First-principles data

According to ωB97X-D3(BJ), the ligand redistribution TiH(CH₃)Cl₂(g) + SiH₄(g) → TiH₂(CH₃)Cl(g) + SiH₃Cl(g) has a Ti–Cl interatomic distance for the bond that reacts in the first reactant of 2.18 angstrom, a BO_Mayer(Ti–Cl) of the reacting bond in reactant 1 of 1.11, a Hirshfeld stockholder charge of the first reactant's titanium atom of 0.47 e, a separation between the Si and H atoms of the second reactant's reacting bond of 1.48 angstrom, a Mayer's bond order for the reacting silicon-hydrogen bond in the second-listed reactant of 0.96 and a net atomic charge of Si in the second reactant from Hirshfeld analysis of 0.29 e.
At the ωB97X-D3(BJ) level, the reactant complex of the gas-phase protolysis Ti(CH3)Cl3 + HN(CH3)2 → Ti(N(CH3)2)(CH3)Cl2 + HCl (singlet) shows a Ti–Cl distance (bond broken in the reaction) of 2.29 angstrom, a Ti-Cl Mayer bond order (bond broken by the reaction) of 0.97, a H–N distance (bond broken in the reaction) of 1.02 angstrom, a H-N Mayer bond order (bond broken by the reaction) of 0.93, a Ti–N distance (bond formed in the reaction) of 2.22 angstrom and a Mayer bond order (MBO) of the Ti–N bond created during the reaction of 0.48.
At the ωB97X-D3(BJ) level, the gas-phase protolysis TiHCpCl2 + H2 → TiH2CpCl + HCl shows a Ti–Cl interatomic distance for the bond that reacts in the first reactant of 2.21 angstrom, a BO_Mayer(Ti–Cl) of the reacting bond in reactant 1 of 1.11, a Hirshfeld stockholder charge of the first reactant's titanium atom of 0.33 e, a length of the reacting H–H bond in the second reactant of 0.76 angstrom and a bond order (Mayer) of the second reactant's H-H bond involved in the reaction of 1.00.
At the ωB97X-D3(BJ) level, the transition state of the gas-phase ligand exchange Ti(CH3)2Cl2 + Al(CH3)3 → Ti(CH3)3Cl + Al(CH3)2Cl (singlet path, step 1 of 2) shows a Ti–Cl distance (bond broken in the reaction) of 2.26 angstrom, a Ti-Cl Mayer bond order (bond broken by the reaction) of 0.85, an Al–C distance (bond broken in the reaction) of 1.98 angstrom, an Al-C Mayer bond order (bond broken by the reaction) of 0.98, a Ti–C distance (bond formed in the reaction) of 3.38 angstrom and a Mayer bond order (MBO) of the Ti–C bond created during the reaction of 0.05.